When the band of the O-H stretch of hydrogen-bonded OH bonded to Si (one mode per cell) at the reacting site before the step Hf-O-H* + Hf(NMe2)4 → Hf-O-Hf(NMe2)3* + HNMe2 (earlier: HfCl4 binds at O-H and loses Cl as HCl, then H2O replaces the grafted group's Cl with OH, releasing HCl (three times)) on α-cristobalite SiO2(101) with a single-silanol density of 4.9 nm⁻² (1.6 nm² cell) is calculated with rev-vdW-DF2 (remark: such values missed their lab check in r2SCAN+rVV10), the ω_harm is 3229 cm^-1.
When the band of the C-H stretch of CH3 bonded to N (the higher in wavenumber of 2 such; 2 modes per cell) at the reacting site before the step NMe2* → NMe* + CH3* (earlier: NMe2 is adsorbed alone) on bare Ru(0001) (1.0 nm² cell) is calculated with r2SCAN+rVV10 (remark: such values missed their lab check in r2SCAN+rVV10), the harmonic band position averaged over modes with intensities as weights is 2983 cm^-1, the Morse-corrected vibrational frequency is 2818 cm^-1 and the harmonic vibrational frequency upon H-to-D isotopic substitution is 2178 cm^-1.